Calculated properties

hexagonal HfTiBiAs (space group P-6m2) by r2SCAN meta-GGA -> closest Ti–As contact distance 2.56 Å, closest Hf–As contact distance 2.65 Å, closest Ti–Bi contact distance 2.92 Å, closest Hf–Bi contact distance 2.99 Å
triclinic C20H26N4O6 (space group P-1) by r²SCAN+rVV10 -> cell volume per atom 8.7 Å³ per atom
monoclinic IrCuGa3 (space group C2/m) by r2SCAN meta-GGA -> ρ × λ (worst axis) 28.3 ×10⁻¹⁶ Ω m²
trigonal Y3CuAu2 (space group P-3m1) by r2SCAN meta-GGA -> 450 nm reflectance 31 %, 550 nm reflectance 32 %, 633 nm reflectance 53 %, 650 nm reflectance 57 %
hexagonal BaGaSi (space group P6_3/mmc) by r2SCAN meta-GGA -> imaginary part of the interband dielectric function at 3 eV 11, imaginary part of the interband dielectric function at 5 eV 7.4
Li2EuScF8 (space group I-4) by HSE06 hybrid DFT -> calculated bandgap 5.40 eV
tetragonal La2ScPt3Sn4 (space group P-4m2) by r2SCAN meta-GGA -> L* (CIELAB colour) 74, CIELAB a* 0.00, color parameter b* 0.00, C*ab 0.00
tetragonal LaCuAlSi2 (space group I-4m2) by r2SCAN meta-GGA -> ΔEf -0.51 eV atom⁻¹